First-principles data

* monoclinic HfO2, F–C defect pair (F_O–C_O), charge +2, spin 1/2, on the O site with 3 Hf at a mean 2.08 Å and the O site with 3 Hf at a mean 2.08 Å, about C1 symmetry, nucleus: O with 1 C at 1.45 Å and 3 Hf at 2.20 to 2.21 Å, 1.45 Å from the atom with the most spin: DD-PBE0 on HSE06 geometries isotropic ¹⁷O hyperfine coupling a -11.0 MHz, axial ¹⁷O hyperfine coupling b (A∥ = a + 2b) -12.4 MHz, quadrupole coupling eQVzz/h of ¹⁷O -7.24 MHz, net spin on the atom (in its Voronoi cell) 0.075 electrons
* α-Al2O3 (R-3c, No. 167), substitutional Cu on the Al site (Cu_Al), charge 0, spin 1, about C3 symmetry, nucleus: O with 4 Al at 1.85 to 1.98 Å, 4.18 Å from the atom with the most spin, mean of 3 alike: r2SCAN on HSE06 geometries (remark: in a test radical the isotropic part was over 25% off the all-electron value) isotropic ¹⁷O hyperfine coupling a -2.14 MHz, axial ¹⁷O hyperfine coupling b (A∥ = a + 2b) -1.02 MHz
* rutile GeO2, substitutional Al on the Ge site (Al_Ge), charge 0, spin 1/2, about Cs symmetry, nucleus: O with 1 Al at 1.97 Å and 2 Ge at 1.98 to 2.02 Å, with the most spin: PBEsol on HSE06 geometries isotropic ¹⁷O hyperfine coupling a -14.0 MHz, axial ¹⁷O hyperfine coupling b (A∥ = a + 2b) -48.2 MHz, quadrupole coupling eQVzz/h of ¹⁷O -0.03 MHz, net spin on the atom (in its Voronoi cell) 0.324 electrons
* quartz (SiO2) (P3_221, No. 154), vacancy–Ge defect pair (v_O–Ge_Si), charge +1, spin 1/2, about C1 symmetry, nucleus: O with 1 Si at 1.61 Å and 1 Ge at 1.75 Å, 1.75 Å from the atom with the most spin, the highest in isotropic coupling's size of 3 such: DD-PBE0 on HSE06 geometries (remark: this charge is never the stable one) isotropic ¹⁷O hyperfine coupling a -94.9 MHz, axial ¹⁷O hyperfine coupling b (A∥ = a + 2b) -13.3 MHz, quadrupole coupling eQVzz/h of ¹⁷O -6.57 MHz, net spin on the atom (in its Voronoi cell) 0.081 electrons
* HfZrO4 (Pc), interstitial O, polar orthorhombic phase, Hf and Zr in alternate (001) planes, charge +1, spin 1/2, about C1 symmetry, nucleus: O with 2 Hf at 2.06 to 2.16 Å and 1 Zr at 2.14 Å, 2.54 Å from the atom with the most spin: r2SCAN on HSE06 geometries (remark: this charge is never the stable one; in a test radical the isotropic part was over 25% off the all-electron value) isotropic ¹⁷O hyperfine coupling a -10.8 MHz, axial ¹⁷O hyperfine coupling b (A∥ = a + 2b) -7.58 MHz
* InGaZnO4 (P2/m), vacancy of In, Ga and Zn ordered in rows, charge -2, spin 1/2, on the In site with 6 O at a mean 2.19 Å, about Cs symmetry, nucleus: O with 1 Zn at 2.02 Å and 2 In at 2.23 Å, with the most spin: DD-PBE0 on HSE06 geometries isotropic ¹⁷O hyperfine coupling a -50.4 MHz, axial ¹⁷O hyperfine coupling b (A∥ = a + 2b) -133 MHz, quadrupole coupling eQVzz/h of ¹⁷O -14.6 MHz, net spin on the atom (in its Voronoi cell) 0.925 electrons
* rutile TiO2 (P42/mnm), Al on Ti's site next to a vacancy of O, charge +2, spin 1/2, about C1 symmetry, nucleus: O with 1 Al at 1.92 Å and 2 Ti at 2.18 to 2.20 Å, with the most spin: DD-PBE0 on HSE06 geometries isotropic ¹⁷O hyperfine coupling a -43.5 MHz, axial ¹⁷O hyperfine coupling b (A∥ = a + 2b) -124 MHz, quadrupole coupling eQVzz/h of ¹⁷O -12.8 MHz, net spin on the atom (in its Voronoi cell) 0.825 electrons
* rutile SnO2, vacancy–F defect pair (v_Sn–F_O), charge -2, spin 1/2, about C1 symmetry, nucleus: O with 2 Sn at 2.07 to 2.10 Å, with the most spin: r2SCAN on HSE06 geometries (remark: in a test radical the isotropic part was over 25% off the all-electron value) isotropic ¹⁷O hyperfine coupling a -101 MHz, axial ¹⁷O hyperfine coupling b (A∥ = a + 2b) -126 MHz
* monoclinic ZrO2 (P2_1/c, No. 14), substitutional Cu on the Zr site (Cu_Zr), charge 0, spin 1/2, about C1 symmetry, nucleus: O with 2 Zr at 2.08 to 2.11 Å and 1 O at 2.38 Å, with the most spin: PBEsol on HSE06 geometries isotropic ¹⁷O hyperfine coupling a -23.3 MHz, axial ¹⁷O hyperfine coupling b (A∥ = a + 2b) -93.4 MHz, quadrupole coupling eQVzz/h of ¹⁷O -9.70 MHz, net spin on the atom (in its Voronoi cell) 0.623 electrons
* wurtzite ZnO (P6_3mc, No. 186), F–Cu defect pair (F_O–Cu_Zn), charge +1, spin 1/2, about Cs symmetry, nucleus: O with 1 Cu at 1.87 Å and 3 Zn at 1.97 to 2.01 Å, 1.87 Å from the atom with the most spin, mean of 2 alike: HSE06 isotropic ¹⁷O hyperfine coupling a -13.9 MHz, axial ¹⁷O hyperfine coupling b (A∥ = a + 2b) -11.6 MHz, quadrupole coupling eQVzz/h of ¹⁷O -1.01 MHz, field-gradient asymmetry η 0.84, net spin on the atom (in its Voronoi cell) 0.062 electrons, net s spin on the atom (in its PAW sphere) 0.002 electrons